{"formula": "YSi", "sg": "Cmcm", "case": "stoichiometric crystal", "xc": "PBEsol + transition-state theory with r2SCAN vibrations", "remark": "the same calculation in r2SCAN missed its lab check on diffusion in compounds; a lower path may exist", "activation energy for net-transport (non-tracer) diffusion of Si along the c axis at 300 °C [eV]": 3.12, "log10 D_Si (cm²/s) at 100 °C, ∥ c, net transport, not tracer": -43.1, "log10 D_Si (cm²/s) at 300 °C, ∥ c, net transport, not tracer": -28.4, "log10 D_Si (cm²/s) at 400 °C, ∥ c, net transport, not tracer": -24.3}
{"formula": "amorphous In-Ga-Zn oxide (In:Ga:Zn = 3:1:2)", "case": "O atom (bonded to 3 In and 1 Zn; 3.62 Å from the defect) at an O vacancy (charge 0; the missing O was bonded to 2 In and 1 Ga; nearest metals Ga at 1.5 Å, In at 1.8 Å, In at 2.5 Å, Ga at 3.4 Å and Zn at 3.5 Å)", "xc": "HSE06 on r2SCAN geometries", "remark": "such values missed their lab check; a learned potential made the glass", "¹⁷O quadrupolar coupling constant C_Q [MHz]": -2.04}
{"formula": "intermediate of the gas-phase ligand exchange NiCp2 + AlCl3 → NiCpCl + AlCpCl2", "case": "triplet state, old and new bonds both present", "xc": "ωB97X-D3(BJ)", "r(Al–C) for the bond made in the reaction [Å]": 2.04, "Al-C MBO (bond formed on reaction)": 0.91}
{"formula": "(0001)-oriented β-Si3N4 with 6.0 NH2 and 6.0 NH surface species per nm²", "case": "band of the antisymmetric N-H stretch of hydrogen-bonded NH2 bonded to Si (the lower in wavenumber of 2 such; 3 modes per cell) at the reacting site after the step N-MoF5* + NH3 → N-MoF4(NH2)* + HF (earlier: MoF6 binds at N-H and loses F as HF; one surface proton had also moved), in-plane cell area of 1.5 nm²", "xc": "r2SCAN+rVV10", "remark": "such values missed their lab check in r2SCAN+rVV10; the product may have lower forms; rough for a hydrogen-bonded group", "ν_anh (Morse estimate) [cm-1]": 3409}
{"formula": "lone Cu ad-atom directly on GaN(10-10), with no layer in between", "xc": "transition-state theory on PBEsol with r2SCAN+rVV10's prefactor", "remark": "the same calculation in r2SCAN+rVV10 missed its lab check on barriers", "per-path rate constant for hopping in the direction with the second-lowest barrier at 25 °C [s⁻¹]": 2.2e-06, "per-path rate constant for hopping in the direction with the second-lowest barrier at 100 °C [s⁻¹]": 0.013, "per-path rate constant for hopping in the direction with the second-lowest barrier at 250 °C [s⁻¹]": 260, "per-path rate constant for hopping in the direction with the second-lowest barrier at 400 °C [s⁻¹]": 64000}
{"formula": "polar orthorhombic (Pca21) HfO2 with Lu on 6.25% of the cation sites and compensating vacancies on 1.56% of the O sites", "case": "(001) film at 0% biaxial strain, one quasi-random Hf30Lu2O63 cell", "xc": "DFT-PBEsol", "remark": "not checked against measurements", "lattice constant a [Å]": 5.236, "b lattice parameter [Å]": 5.028, "c-axis lattice constant [Å]": 5.066}
{"formula": "fragmentation of adsorbed SiBr2N(CH3)2 into N(CH3)2 and SiBr2 adspecies on Si-terminated t-WSi2(112)", "xc": "rev-vdW-DF2", "remark": "not checked against measurements", "reaction energy for separately adsorbed reactants and products [eV]": 0.11}
{"formula": "gas-phase ion-pair formation e⁻ + SbMe2 → SbMe⁺ + CH3⁻ + e⁻", "xc": "PBE0-D3(BJ)//ωB97X-D3(BJ)", "remark": "not checked against measurements", "thermochemical threshold Eth(0 K) [eV]": 10.30}